Li2AuB2 (space group P-6m2) / DFT-r2SCAN / formation enthalpy: -0.26 eV/atom
AgAl₃As₂Se₂ (space group P-4m2, #115) / DFT-HSE06 / calculated direct band gap: 2.07 eV